DFT results

Q: What does optB88-vdW//rev-vdW-DF2 give for the elementary step Si2H6* → SiH3SiH2* + H* on CoSi(100) (Co/Si termination) precovered with 1.9 cyclopentadienyl (Cp) per nm² (1.56 nm² cell) (remark: not checked against measurements; it may split as it lands)?
A: The reaction energy with each species adsorbed separately is -0.38 eV.

Task: estimate the rev-vdW-DF2 result for a single Cl adatom on monolayer WS2 (remark: the same calculation in r2SCAN+rVV10 missed its lab check on barriers).
Answer: minimum activation energy for surface diffusion by hopping 0.170 eV

Task: estimate the PBEsol on r²SCAN geometries result for interstitial Fe in TaSi2 in P6222 (remark: not checked against measurements).
Answer: E_sol(Fe) vs. bulk Fe 1.43 eV

Task: estimate the PBE0-D3(BJ)/SMD//B3LYP-D4 with no outer waters result for the aqueous conversion of [La(C2H4NO2)(OH)(H2O)7]⁺ (tricapped trigonal prismatic, singlet, ligand bound by 1 carboxyl O) to [La(C2H4NO2)(OH)(H2O)6]⁺ (dodecahedral, singlet, ligand bound by 1 carboxyl O) (balanced by liquid water; ligand, in any protonation state: glycinate) (remark: not checked against measurements).
Answer: ΔG°(25 °C) -3.9 kJ/mol